amorphous HfO2 with 6.7 OH per nm², reaction O-H* + Ru(tmm)(CO)3 → O-Ru(CO)3(tmm·H)* (Ru(tmm)(CO)3 = tricarbonyl(trimethylenemethane)ruthenium) at a full inhibitor layer of butylphosphonic acid (bound by BuPO3H2 + OH* → PC4H10O3* + H2O; 3.3 per nm²), less one molecule per cell,, 1.19 nm² cell by optB88-vdW//r2SCAN+rVV10 (remark: not checked against measurements; from a constrained structure, not a true saddle; one patch of a glass that a learned potential made; the true top may be higher) → transition-state level, with the zero of energy at the separated reactants 0.08 eV, Ea from the adsorbed state 1.08 eV, transition-state energy difference between the inhibited and uninhibited surfaces (inhibited − uninhibited, each at its best site) -0.17 eV
amorphous SiO₂ with 4.1 OH/nm², reaction O-[C4H12NSi]* + Hf(MeCp)2Me(OMe) → O-Hf(MeCp)2(OMe)* + [C4H12NSi]Me (Hf(MeCp)2Me(OMe) = methoxo(methyl)bis(methylcyclopentadienyl)hafnium) at a full inhibitor layer of bis(dimethylamino)dimethylsilane (bound by SiMe2(NMe2)2 + H* → SiC4H12N* + C2H7N; 2.1 per nm²), less one molecule per cell,, 1.45 nm² cell by r2SCAN+rVV10 (remark: not checked against measurements; a higher saddle may lie on the way; from a constrained structure, not a true saddle; one patch of a glass that a learned potential made; the reference layer relaxed to a lower form; the slab has a lower form) → transition-state level, with the zero of energy at the separated reactants 2.02 eV, Ea from the adsorbed state 2.95 eV
non-crystalline Si₃N₄, reaction Si-N + H2S → Si-SH + H-N of one molecule with one Si-N bond, at one 1.82 Å bond picked for a low transition state, with the attacked Si bonded to 4 N, and the leaving N to 3 Si at angles of 90° and 134° to the bond by PBE0-D3(BJ) on r2SCAN+rVV10 geometries (remark: barely checked against measurements; a learned potential made the glass; other bonds change too; probably about 0.2 eV too low, to judge by coupled cluster on molecules; the highest of 2 saddles) → ETS (vs. free gas + empty glass) 2.84 eV
clean (0001) surface of ruthenium, reaction Hf(MeCp)2Me(OMe) → C14H19HfO* + H* (by C-H scission; Hf(MeCp)2Me(OMe) = methoxo(methyl)bis(methylcyclopentadienyl)hafnium) at a full inhibitor layer of pyridine (bound by pyridine → pyridine*; 2.5 per nm²), 1.57 nm² cell by optB88-vdW//r2SCAN+rVV10 (remark: not checked against measurements; the inhibitors move aside, over an unknown barrier) → transition-state level, with the zero of energy at the separated reactants 0.51 eV, Ea from the adsorbed state 1.55 eV, transition-state energy difference between the inhibited and uninhibited surfaces (inhibited − uninhibited, each at its best site) 2.09 eV, adsorbed-product state energy with respect to the isolated reactants -0.43 eV
clean (111) surface of copper, reaction C6H4N3* + H2O → benzotriazole + OH* at a full inhibitor layer of benzotriazole (bound by benzotriazole → C6H4N3* + ½ H2; 4.7 per nm²), 1.48 nm² cell by rev-vdW-DF2//r2SCAN+rVV10 (remark: r2SCAN+rVV10 missed its lab check on layers' densities and losses) → transition-state level, with the zero of energy at the separated reactants -0.27 eV, adsorbed-product state energy with respect to the isolated reactants -0.32 eV
amorphous Al2O3 with 7.2 OH per nm², reaction [C5H7O2]* + MoCp2H2 → H* + [C5H7O2]MoH(C5H5)2 (MoCp2H2 = bis(cyclopentadienyl)dihydridomolybdenum) at a full inhibitor layer of acetylacetone (enol) (bound by Hacac + OH* → C5H7O2* + H2O; 3.6 per nm²), 1.11 nm² cell by r2SCAN+rVV10 (remark: not checked against measurements; from a constrained structure, not a true saddle; one patch of a glass that a learned potential made; the slab has a lower form) → transition-state level, with the zero of energy at the separated reactants 8.14 eV, Ea from the adsorbed state 8.78 eV
clean (110) surface of tungsten, reaction MoCl5 → MoCl4* + Cl* at a full inhibitor layer of thiophene (bound by thiophene → C4H4S*; 2.7 per nm²), less one molecule per cell,, 1.48 nm² cell by rev-vdW-DF2//r2SCAN+rVV10 (remark: not checked against measurements) → transition-state level, with the zero of energy at the separated reactants -4.03 eV, Ea from the adsorbed state 0.00 eV, transition-state energy difference between the inhibited and uninhibited surfaces (inhibited − uninhibited, each at its best site) 2.11 eV, adsorbed-product state energy with respect to the isolated reactants -5.22 eV
clean (110) surface of molybdenum, reaction [CHO2]* + Mo(CO)6 → [CHO2]Mo(CO)5* + CO at a full inhibitor layer of HCOOH (bound by HCOOH → CHO2* + ½ H2; 7.2 per nm²), less one molecule per cell,, 1.54 nm² cell by rev-vdW-DF2//r2SCAN+rVV10 (remark: not checked against measurements) → transition-state level, with the zero of energy at the separated reactants 1.03 eV, Ea from the adsorbed state 1.69 eV, adsorbed-product state energy with respect to the isolated reactants -0.50 eV, energy of the separated products relative to the separated reactants 1.12 eV